formula	symmetry	system	method	remark	phonon frequency (below which 50% of the heat is carried) [THz]	phonon mean free path (below which 50% of the heat is carried) [nm]
zincblende gallium monoarsenide	-	molybdenum on the gallium site, defect charge +1, spin moment 2 μB, concentration 1·10²⁰ cm⁻³, RTA solution at T = 300 K, neglecting scattering by free electrons and holes	r2SCAN + T-matrix and Boltzmann transport	this method missed its lab check on dopants that give free carriers; the defect's scattering is probably a little low; leaves out scattering by the defect's spin or reorientation	1.6	190
wurtzite aluminium nitride	P63mc	iron on the aluminum site, neutral defect with 5 unpaired electrons, concentration 1 × 10²⁰ cm⁻³, T = 300 K, RTA	HSE06 (partly with r2SCAN force constants) + T-matrix and Boltzmann transport	the same calculation in r2SCAN missed its lab check; leaves out scattering by the defect's spin or reorientation	3.6	490
4H-SiC	P63mc	Co on C's site, 4H polytype, quasi-cubic (k) C site, charge -1, Co relaxed off the site, like an interstitial beside a vacancy, no free-carrier scattering, 1e20 defects/cm³, 300 K, relaxation-time approximation	PBEsol (partly with r2SCAN force constants) + T-matrix and Boltzmann transport	the same calculation in r2SCAN missed its lab check on dopants that give free carriers; the defect's scattering is probably a little low; from a small supercell, whose images affect the defect strongly	2.3	1700
zincblende boron monophosphide	F-43m	interstitial sodium atom, charge state +1, free-carrier scattering neglected, defect concentration 1 × 10²⁰ cm⁻³, T = 300 K, RTA	HSE06 (partly with r2SCAN force constants) + T-matrix and Boltzmann transport	the same calculation in r2SCAN missed its lab check on dopants that give free carriers	3.9	900
alpha-aluminum(III) oxide	-	interstitial sodium atom, charge state +1, free-carrier scattering neglected, defect concentration 1 × 10²⁰ cm⁻³, T = 300 K, RTA	r2SCAN + T-matrix and Boltzmann transport	this method missed its lab check on dopants that give free carriers; the defect's scattering is probably a little low	4.4	67
C	Fd-3m	Mg on C's site, charge +1, 3 unpaired electrons, no free-carrier scattering, 1e20 defects/cm³, 300 K, relaxation-time approximation	r2SCAN + T-matrix and Boltzmann transport	this method missed its lab check on dopants that give free carriers; leaves out scattering by the defect's spin or reorientation	8.9	300